According to MACE-MPA-0 (machine-learned potential), Hg1 O1 Se1 Y1 [C2] (remark: doubtful; without LO-TO splitting) has a highest-frequency Γ mode without LO–TO splitting of 497 cm^-1.